First-principles data

InPb (C2/m) / GGA-PBEsol / DOS within ~0.2 eV of EF 0.437 states/eV per atom / ⟨vF⟩ 12.27 10⁵ m/s
TaRu2Al (P4/mmm), (110) surface plane, film thickness 6.5 Å / GGA-PBE / DOS within ~0.2 eV of EF 0.746 states/eV per atom